Computed values

At the hybrid DFT (HSE06) level, In₂AsPS₆ (Pmmn, orthorhombic) shows a calculated VBM–CBM gap of 1.95 eV.